First-principles data

PdCoGe (#189), Mn_Co, 1/9 substitution | SOGGA (remark: not the ground state; doubtful: the cells may differ in a second way, such as a distortion that only some of them made, so their differences needn't come from the stated change) | density of states N(E) averaged over approximately E_F ± 0.4 eV: 0.904 states/eV per atom | spin polarization near E_F: -57.19 % | total magnetic moment per cell: 11.71 μB
TaWS3Se (#1), In_Ta (next to 6 S), 1/4 substitution | rVV10 | density of states N(E) averaged over approximately E_F ± 0.4 eV: 0.482 states/eV per atom